Simulation summary

* m-phase ZrO2 (P21/c) with a germanium content of 6.25% of all cations, zero stress, one Zr30Ge2O64 special quasirandom structure (SQS): r²SCAN+rVV10 ECN(Ge) 5.5, average bond length of Ge 1.920 Å, ECN(Zr) 6.5, average bond length of Zr 2.132 Å, ECN(O) 3.3, average bond length of O 2.116 Å
* Ti3Ni4 (space group R-3), r2SCAN-optimized geometry: HSE06 average carrier speed at the Fermi level 2.99 ×10⁵ m/s
* wurtzite ZnO (space group P63mc), Zn-site Sb, 1×10²⁰ cm⁻³ of defects in the +1 charge state, neglecting phonon-carrier scattering: r²SCAN + T-matrix and Boltzmann transport (remark: this method missed its lab check on dopants that give free carriers) mean rate of pure mass-difference scattering of phonons by defects at 1.5 THz 1.1 ns⁻¹, mean rate of pure mass-difference scattering of phonons by defects at 2 THz 5.8 ns⁻¹, mean rate of pure mass-difference scattering of phonons by defects at 3 THz 23 ns⁻¹, mean rate of pure mass-difference scattering of phonons by defects at 4 THz 17 ns⁻¹
* CoAl (space group Pm-3m), slip along [001] on the (110) plane, 3% compressive strain normal to the plane, including the work done against the constant normal stress: r²SCAN (remark: not checked against measurements) γus (normal relaxation only) 2657 mJ/m², normalised shear displacement at the peak of the γ-line, out-of-plane relaxation only 0.5, ideal shear strength (atoms relaxed only normal to the slip plane) 29.54 GPa
* non-crystalline In–Ga–Zn oxide with [In]:[Ga]:[Zn] = 2:1:1, O atom (of a hydroxyl; neighbours Ga at 1.94 Å (which has 5 O), In at 2.20 Å (6 O); H at 0.985 Å; 0.99 Å from the defect) at interstitial H (charge -1; as a hydroxyl; nearest metals Ga at 2.5 Å, Ga at 2.6 Å, In at 2.7 Å, In at 2.7 Å and In at 2.8 Å): HSE06 ΔSCF on r²SCAN geometries (remark: a learned potential made the glass; metals trap two of the electrons, and in HSE06 such forms are almost never as stable as charge +1; includes a lasting rearrangement of the glass; without the cell's charged background, about 0.2 eV higher per unit of positive charge) EB(O 1s) − ⟨EB(O 1s, defect-free film)⟩ 0.61 eV
* polar orthorhombic HfO2 with Ce substituting for 12.5% of the cations, (111) film, equibiaxial strain +2%, one SQS realization, cell contents Hf28Ce4O64: GGA-PBEsol (remark: not checked against measurements) lattice parameter a 5.310 Å, lattice constant b 5.116 Å, c-axis lattice parameter 5.136 Å
* NH3* dissociation to NH2* + H* on Cl/Mo(110) with 8.9 Cl atoms/nm², periodic surface cell of 1.12 square nanometres: harmonic transition-state theory on RPBE//rev-vdW-DF2 (remark: the barrier may be too high, as the path starts above the reactants' lowest state) log10 of the reactive sticking probability at 300 °C, assuming no blocking by the layer -19.0
* F-terminated bixbyite In2O3(111) (3.4 F nm⁻²), ligand transfer F* + Sn(acac)2 → acac* + SnF(acac), which hands acac to a top In atom (originally bonded to 3 O and 3 F), in-plane supercell area: 1.78 nm2: r²SCAN+rVV10 (remark: this method missed its lab check on barriers; a higher saddle may lie on the way; a lower path may exist; the barrier may be largely the molecule's release from another site; the product has a lower form) overall activation barrier including product desorption (maximum energy increase from any state to a subsequent one) 2.00 eV
* Au (space group Fm-3m): RPBE + Boltzmann transport with electron-phonon scattering phonon-limited electrical resistivity at 295 K 3.29 μΩ·cm, phonon-limited electron mean free path at 295 K, calculated as ρλ divided by the phonon-limited resistivity 26.8 nm
* electron-induced dipolar dissociation of gaseous CHFCl2 into H⁻ and CFCl2⁺: B2GP-PLYP-D3(BJ)//ωB97X-D3(BJ) (remark: not checked against measurements) thermochemical threshold Eth(0 K) 11.70 eV
* amorphous Si3N4 film surface with NH2 and NH site densities of 4.3 and 4.3 nm⁻², respectively, MoO2Cl2 adsorbed on a full inhibitor layer of acetic acid (bound by AcOH + NH2* → C2H3O2* + NH3; 4.3 per nm²), 1.16 nm² periodic slab model: HSE06-D3(BJ)//r²SCAN+rVV10 (remark: not checked against measurements; one patch of a glass that a learned potential made; the slab has a lower form) non-dissociative adsorption energy (negative if bound) -1.12 eV
* two H at a single O vacancy site in amorphous In Ga Zn oxide with In, Ga and Zn in the atomic ratio 5:1:3: r²SCAN (remark: a learned potential made the glass; not checked against measurements) standard deviation of the minimum single-jump activation energy across sites (H hopping among metals, charge 0) 0.53 eV
* NiCp(NO) adsorbed on Al/Ni-terminated NiAl(110): rev-vdW-DF2 change in zero-point vibrational energy (ZPVE) upon adsorption -0.01 eV, total net Bader charge summed over the adsorbate atoms -1.62 e, adsorbate-induced work function change, one adsorbate per 0.94 nm² -0.54 eV, upper end of the adsorbate's harmonic vibrational spectrum 3157 cm^-1
* non-crystalline In–Ga–Zn oxide with [In]:[Ga]:[Zn] = 1:3:2, random O atom, defects: none: r²SCAN with half a core hole (remark: such values missed their lab check; a learned potential made the glass) average centre of mass of the K-edge X-ray absorption spectra of the 8 oxygen atoms bound to 2 Ga and 1 Zn, taken between 528 and 548 eV with 1 eV broadening on an energy axis calibrated to the measured ZnO peak 539.13 eV, E_centroid (O K-edge XAS, 528–548 eV, 1 eV broadening, calibrated to expt. ZnO peak, avg. of the 6 sites bonded to 3 Ga) 539.27 eV, average centre of mass of the K-edge X-ray absorption spectra of the 3 oxygen atoms bound to 2 In and 1 Ga, taken between 528 and 548 eV with 1 eV broadening on an energy axis calibrated to the measured ZnO peak 538.50 eV, centre of gravity of the oxygen K-edge absorption spectrum over 528–548 eV, with 1 eV broadening and calibration to the measured peak of ZnO, averaged across the 3 sites with 1 In, 1 Ga and 1 Zn as bonded neighbours 539.07 eV
* amorphous TiO2 with 4.1 OH per nm², H2O adsorbed on a full inhibitor layer of acetic acid (bound by AcOH + OH* → C2H3O2* + H2O; 4.1 per nm²), 1.46 nm² cell, gas at 10 Pa: transition-state theory on ωB97M-V//r²SCAN+rVV10 (remark: r2SCAN+rVV10 missed its lab check on layers' densities and losses; includes a rearrangement of the surface; one patch of a glass that a learned potential made) log10 of the equilibrium fractional coverage by the intact molecule at 250 °C, ignoring reactions -7.9
* bare W(110), tetrakis(ethylmethylamido)hafnium adsorbed on a full inhibitor layer of ethanol (bound by EtOH → C2H5O* + ½ H2; 6.7 per nm²), 1.48 nm² cell: transition-state theory on optB88-vdW//r²SCAN+rVV10 (remark: not checked against measurements; with estimated vibrations) decadic logarithm of the molecular desorption rate constant in s⁻¹ at 150 °C 9.9, decadic logarithm of the molecular desorption rate constant in s⁻¹ at 250 °C 11.9
* N(CH3)2* → CH3NCH2* + H* on Co/Si-terminated CoSi(100): rev-vdW-DF2 (remark: this method missed its lab check) energy barrier for the surface reaction from the adsorbed initial state 0.79 eV
* gas-phase dissociation CoCp(PH3) → Co(PH3) + Cp: r²SCAN-D4//ωB97X-D3(BJ) (remark: not checked against measurements; a ground state's spin is unsure) bond dissociation energy at 0 K 3.94 eV
* CO adsorbed on Si-terminated IrSi(011) (axes b < a < c): detailed balance with unit sticking on optB88-vdW//rev-vdW-DF2 (remark: the same calculation in rev-vdW-DF2 missed its lab check on binding energies) log10(k_des/s⁻¹) at 200 °C 1.6, log10(k_des/s⁻¹) at 300 °C 4.1, log10(k_des/s⁻¹) at 400 °C 5.9
* Al3Ti (space group I4/mmm), Al monovacancy, D0_22 structure: r²SCAN (remark: not checked against measurements) activation volume of migration in the basal plane 0.6 Å³, ν* (Vineyard), ⊥ c 20 THz, modulus of the saddle-point imaginary phonon frequency for migration perpendicular to the c axis 3.3 THz
* zinc blende InAs (space group F-43m), In-site Al, charge-neutral: r²SCAN + T-matrix and Boltzmann transport (remark: this method missed its lab check; the host's gap nearly or wholly closes in this functional) critical defect concentration for a 10% drop in κL at room temperature 2.9e+19 per cm³, critical defect concentration for a 50% drop in κL at room temperature 4.4e+20 per cm³
* the gas-phase ligand exchange NbBr5 + SiH3N(CH3)2 → Nb(N(CH3)2)Br4 + SiH3Br: transition-state theory with Eckart tunneling on ωB97M-V//ωB97X-D3(BJ) (remark: not checked against measurements) log10 of the per-collision reaction probability at 100 °C in the high-pressure limit -10.8, log10 of the per-collision reaction probability at 200 °C in the high-pressure limit -10.0, log10 of the per-collision reaction probability at 300 °C in the high-pressure limit -9.5, log10 of the per-collision reaction probability at 400 °C in the high-pressure limit -9.1
* Al (space group Fm-3m), Ir_Al at the ISF on the (111) plane, bulk site taken as the zero of energy: RPBE on rescaled r²SCAN geometries (VASP) (remark: not checked against measurements; a relaxation didn't converge; the reference site may not be converged) E_site at d = 1.2 Å from the fault center (hexagonal layer) 0.095 eV, relative energy of the site with local cubic stacking at a distance of 3.5 Å from the middle of the fault 0.129 eV, relative energy of the site with local cubic stacking at a distance of 5.8 Å from the middle of the fault -0.085 eV
* amorphous hydrogenated silicon with 10 at.% hydrogen content (simulated as H12Si108), one CO2 molecule: transition-state theory on rev-vdW-DF2 on r²SCAN+rVV10 geometries (remark: not checked against measurements; a learned potential made the glass; for the intact gas, which may also react with the glass; may be too low, as a cell with no path isn't counted; uncertain by an order of magnitude or more; a real film may be far more permeable) log10 of the permeability in mol/(m s Pa) (dilute gas, 25 °C, median from one cell) -41.1, log10 of the permeability in mol/(m s Pa) (dilute gas, 200 °C, median from one cell) -31.8, log10 of the permeability in mol/(m s Pa) (dilute gas, 400 °C, median from one cell) -27.0
* added Na atom in a-La2Si2O7, +1 charge state, average over supercells: HSE06 on r²SCAN geometries (remark: not checked against measurements; a learned potential made the glass) energy barrier to migrate 10 Å from the most stable site 1.88 eV
* gaseous MoCpCl, name: chloro(cyclopentadienyl)molybdenum: ωB97M-V without VV10//ωB97X-D3(BJ) (remark: not checked against measurements) electronic contribution to the mean static polarizability 15.3 Å³
* monoclinic HfO2 (space group P21/c), H–vacancy defect pair (H_i–V_O), lowest-energy configuration for each charge state: r²SCAN (remark: not checked against measurements) lowest eigenvalue of the elastic dipole tensor in charge state -1, with the Fermi level at the VBM (positive for lattice expansion) -5.1 eV, intermediate principal value of the force dipole tensor (elastic dipole, positive for dilation of the crystal) in the -1 charge state, EF at the valence band top -1.5 eV, maximum eigenvalue of the elastic dipole tensor Pij for q = -1 and EF = E_VBM (positive = expansive) 7.6 eV
* clean TiN(100), bis(tert-butylimido)bis(dimethylamido)molybdenum adsorbed on a full inhibitor layer of acetic acid (bound by AcOH → C2H3O2* + ½ H2; 5.6 per nm²), less one molecule per cell,, 1.78 nm² surface unit cell, gas-phase pressure of 10 Pa: transition-state theory on rev-vdW-DF2//r²SCAN+rVV10 (remark: not checked against measurements; with estimated vibrations) log10 of the equilibrium fractional coverage by the intact molecule at 250 °C, ignoring reactions -7.6
* rutile GeO2 (space group P42/mnm), Cu on Ge's site, in its lowest form at each charge: r²SCAN (remark: the supercell may bias an open shell's anisotropy; not checked against measurements) slope of the defect formation energy versus biaxial strain in the (001) plane (tensile positive) for charge state 0 -34 meV/%, dE_f/dε (uniaxial stress ∥ [100], tensile ε > 0, q = 0) -9 meV/%
* the gas-phase insertion MoCl5 + SiF2 → Mo(SiClF2)Cl4: ωB97M-V//ωB97X-D3(BJ) (remark: this method missed its lab check on transition metals' reaction enthalpies) enthalpy change from reactants to products at 298 K -184.1 kJ mol⁻¹, reaction Gibbs energy ΔrG at 100 °C and 1 bar -119.2 kJ mol⁻¹, reaction Gibbs energy ΔrG at 200 °C and 1 bar -101.2 kJ mol⁻¹, reaction Gibbs energy ΔrG at 300 °C and 1 bar -83.1 kJ mol⁻¹, reaction Gibbs energy ΔrG at 400 °C and 1 bar -65.2 kJ mol⁻¹
* atomic F adsorbed on AlN(0001), with OH on three in four of the top Al atoms and H2O on the rest, coverage 1.00 per nm²: r²SCAN+rVV10 (remark: not checked against measurements; the slab has an unscreened polarization field; the surface is metastable, as it has a lower form; a bond of the surface opens) adsorption energy (negative if bound) -2.17 eV, E_ads (vs. ½ F2) -1.31 eV
* Sn segregated at the Σ7 (21-30)[0001] symmetric tilt grain boundary in hcp Ru, one segregated atom for every 0.61 nm² of boundary: r²SCAN (remark: this method missed its lab check) ΔE_seg for the most stable segregation site, bulk Ru substitutional reference (negative = attractive) -1.57 eV